Computed values

crystal	case	functional	remark	energy change from the stoichiometric interface (relative to O2 and N2 at 0 K, uncorrected) [eV per O replaced]
shorted Hf0.5Zr0.5O2-based FeCAP (Pca21 phase, (111) orientation) with Pt(111) electrodes	6 cation planes thick, ordered alloy, fcc Pt strained to fit the film, abrupt single-domain model, polarization counted from cubic fluorite, with 1/2 O removed and 1/2 N added for each outermost cation at its top interface, polarized toward the top interface	RPBE on r2SCAN+rVV10 geometries	not checked against measurements; an electrode reconstructed; an energy is sensitive to the k-mesh; an electrode reconstructed in the reference capacitor; includes any change in the interface's reconstruction	3.27